Simulation summary

compound; method; convex hull distance ΔE_hull [meV/atom]; cohesive energy [eV per atom]; ρ [g/cc]; E_form (SOC) [eV per atom]
beta-HgO2; r²SCAN+rVV10; 302; 2.17; 8.86; -0.014